When tetragonal WO₃ in P4̄2₁m, no. 113 is calculated with HSE06, the theoretical widest DOS gap near the Fermi level EF is 2.560 eV and the theoretical E_gap (HOMO-LUMO) is 2.560 eV. Measurements on WO3 (P21/c) find a band gap of 2.7 eV (n-type).